Simulation summary

Task: estimate the r2SCAN+D4 result for Th2AsO5F (P-1).
Answer: static permittivity 12.7

Task: estimate the r2SCAN result for Li2Ca2(CO3)3 (C2).
Answer: volume 11.2 Å³ per atom

Q: What does HSE06 give for orthorhombic praseodymium orthogallate (remark: 4f levels left out)?
A: The calculated band gap is 5.52 eV.

Task: estimate the r2SCAN+rVV10 result for MnK6Se4 (P63mc).
Answer: density 2.84 g/cm³, energy above competing phases -18 meV/atom and cohesive energy 3.11 eV/atom

Task: estimate the r2SCAN result for Ti2Ni2InSb (P-4m2).
Answer: net moment 0.00 μB per atom

Q: What does PBEsol give for MgZr3N4 (Pm-3m)?
A: The phonon-limited resistivity at 300 K along the best direction is 13.51 μΩ cm, the ratio of the highest to the lowest resistivity by direction is 1.00 and the resistivity at 300 K of a square wire 8 nm wide is 22.5 μΩ cm.

Task: estimate the HSE06 result for ScAlCO (R-3m).
Answer: net moment 0.00 μB per atom

Task: estimate the r2SCAN result for MgCa5Se (R3m).
Answer: density 1.97 g/cm³, energy above competing phases 119 meV/atom, cohesive energy 2.67 eV/atom and states at Fermi level 0.50 per eV per atom

Q: What does r2SCAN with the coupling to phonons give for Sn3Sr (P4mm)?
A: The Sommerfeld coefficient γ in r2SCAN is 5.38 mJ/(mol K²).

Q: What does r2SCAN+rVV10 give for CoRbCs2Cl6 (Fm-3m) (no spin)?
A: The energy of formation is -1.80 eV per atom.

Q: What does r2SCAN give for SnIn3NiLa (Cmcm)?
A: The energy of formation is -0.48 eV per atom.

When TiO2 (phase not stated) is measured, the formation enthalpy is -944.7 kJ/mol (298 K).
Task: estimate the r2SCAN result for TiO2 (P2/m).
Answer: energy of formation -3.29 eV per atom

Task: estimate the the Bethe-Salpeter equation (on r2SCAN's bands) result for K2Ge3O7 (C2/c) (gap: G0W0).
Answer: binding energy of the lowest singlet exciton by the Bethe-Salpeter equation 1.048 eV, height of the first bright exciton above the lowest singlet 47 meV, separation of the lowest singlet from the first that isn't dark 47 meV, total oscillator strength of the first bright exciton 0.67 per nm³, best-polarised oscillator strength of the first bright exciton 2.0 per nm³ and height of the lowest singlet exciton above the lowest triplet 228.4 meV

Q: What does r2SCAN give for Ta3Li4Na5S12 (P2/c)?
A: The volume is 19.1 Å³ per atom.

Q: What does r2SCAN give for K2NaNb2O2(PO4)3 (Cc)?
A: The net moment is 0.00 μB per atom.

Q: What does PBEsol give for HgSc2C (R-3m)?
A: The calculated band gap is 0.00 eV.